compound; symmetry; theory; result
NiY6I10; P-1; r2SCAN+rVV10; "shear modulus 15.2 GPa; Young's modulus 37.2 GPa; Poisson ratio 0.22; density 5.02 g/cm³; hydrostatic bulk modulus 21.8 GPa; universal anisotropy index 0.37"
Ir6RuHf; P4/mmm; r²SCAN; formation energy -0.38 eV/atom